Simulation summary

Compound & Symmetry & Method & Remark & B/G ratio & Longitudinal sound velocity v$_{L}$ [km/s] & S-wave velocity V$_{S}$ [km/s] & Debye sound velocity v$_{D}$ [km/s] & θ$_{Debye}$ [K] & Minimal lattice thermal conductivity (k$_{min}$) [W/mK] \\
\hline
ScMg$_{2}$Ga$_{6}$ & P6/mmm, hexagonal & r²SCAN & metallic, and in good metals electrons carry most of the heat & 2.85 & 4.39 & 2.15 & 2.41 & 275 & 0.71 \\
Co$_{4}$Ga & P$\bar{1}$, triclinic & r²SCAN & metallic, and in good metals electrons carry most of the heat & 2.75 & 5.52 & 2.73 & 3.07 & 406 & 1.2 \\